First-principles data

an O vacancy with added 2 H near the interface of monoclinic HfO2(001) on amorphous SiO2 (6.2 Å into the amorphous SiO2 from interface 1) was studied in HISS (remark: one site in one model; not checked against measurements), where its total detachment energy of 2 H to free atoms at unchanged charge state 0 equals 5.04 eV and its binding energy (positive if bound) relative to 2 free H atoms (Fermi level at the CBM of monoclinic HfO2) equals 5.04 eV.